{"formula": "CoCuAl", "sg": "F-43m", "case": "(110)-oriented surface, film 7.7 angstroms in thickness", "xc": "DFT-LDA", "work function [eV]": 4.72}
{"formula": "chromium disilicide", "sg": "P6422", "case": "(0001)-oriented surface, film 10.6 angstroms in thickness", "xc": "DFT (PBE)", "remark": "doubtful", "work function [eV]": 4.24, "measured": "CrSi2 (P6222): work function = 3.7 eV"}
{"formula": "PdNiGe", "sg": "P4/nmm", "case": "(100)-oriented surface, film 7.2 angstroms in thickness", "xc": "r2SCAN meta-GGA", "work function [eV]": 4.65}
{"formula": "Hf3Zr2", "sg": "C2/m", "case": "(001)-oriented surface, film 21.7 angstroms in thickness", "xc": "DFT (PBE)", "work function [eV]": 3.67}
{"formula": "Au3AgIn", "sg": "P3m1", "case": "(11-20)-oriented surface, film 9.2 angstroms in thickness", "xc": "DFT (PBE)", "work function [eV]": 4.61}
{"formula": "manganese phosphide", "sg": "Pnma", "case": "(001)-oriented surface, film 8.7 angstroms in thickness", "xc": "DFT (PBE)", "remark": "doubtful", "work function [eV]": 5.20}
{"formula": "Sc4SeTe2S3", "case": "sheet", "xc": "HSEsol", "remark": "doubtful", "work function [eV]": 4.80}
{"formula": "MgCdZn2O4", "sg": "Amm2", "case": "(010)-oriented surface, film 7.9 angstroms in thickness", "xc": "r²SCAN+rVV10", "work function [eV]": 5.61}
{"formula": "YSc4N5", "sg": "C2/m", "case": "(100) surface, 4.7 Å film", "xc": "DFT (PBE)", "work function [eV]": 3.81}
{"formula": "L12 cerium trialuminide", "case": "(111)-oriented surface, film 9.9 angstroms in thickness", "xc": "r2SCAN meta-GGA", "work function [eV]": 3.41}
{"formula": "CoNiSi4", "sg": "P4/mmm", "case": "(101)-oriented surface, film 6.2 angstroms in thickness", "xc": "DFT (PBEsol)", "work function [eV]": 5.06}
{"formula": "TiW2", "sg": "Fmmm", "case": "(100)-oriented surface, film 6.3 angstroms in thickness", "xc": "DFT (PBE)", "work function [eV]": 3.79}
{"formula": "WMoTe4", "sg": "Pmn21", "case": "sheet, 1-layer", "xc": "PBE+D3(BJ)", "work function [eV]": 4.39}
{"formula": "Co", "sg": "Fm-3m", "case": "(001) surface, 8.8 Å film", "xc": "PW91", "work function [eV]": 4.66, "measured": "Co (fcc, Fm-3m): work function = 5 eV"}
{"formula": "VTaC2", "sg": "R-3m", "case": "(11-20)-oriented surface, film 7.7 angstroms in thickness", "xc": "r2SCAN meta-GGA", "work function [eV]": 4.02}
{"formula": "Pt2Si", "sg": "P-62m", "case": "(10-10) surface, 5.6 Å film", "xc": "r2SCAN meta-GGA", "work function [eV]": 5.22, "measured": "Pt2Si (I4/mmm): work function = 5.6 eV (approximate mid-value of reported values)"}
{"formula": "GeSb2Te4", "sg": "R3m", "case": "sheet, 2 layers", "xc": "rev-vdW-DF2", "remark": "doubtful", "work function [eV]": 5.28}
{"formula": "ThCu2Si2", "sg": "I4/mmm", "case": "(100) surface, 8.2 Å film", "xc": "DFT (PBEsol)", "work function [eV]": 4.11}
{"formula": "PtNiSi2", "sg": "Pmn21", "case": "(100) surface, 5.2 Å film", "xc": "DFT (PBEsol)", "work function [eV]": 4.77}
{"formula": "TaWO4", "sg": "Cmmm", "case": "(010)-oriented surface, film 7.0 angstroms in thickness", "xc": "r2SCAN meta-GGA", "work function [eV]": 5.27}
{"formula": "Bi2Sb2SeTe5", "case": "neutral Te-on-Bi antisite (next to 1 Se and 5 Te) in a sheet, periodic cell with 20 atoms", "xc": "r2SCAN meta-GGA", "work function [eV]": 4.76}
{"formula": "TiSnSe4", "case": "sheet", "xc": "RPBE", "work function [eV]": 5.57}
{"formula": "bismuth oxysulfide", "sg": "I4/mmm", "case": "(100)-oriented surface, film 5.7 angstroms in thickness", "xc": "DFT (PBEsol)", "work function [eV]": 4.35}
{"formula": "CaAgZn", "sg": "C2/m", "case": "(001)-oriented surface, film 10.6 angstroms in thickness", "xc": "optB88-vdW", "work function [eV]": 2.32}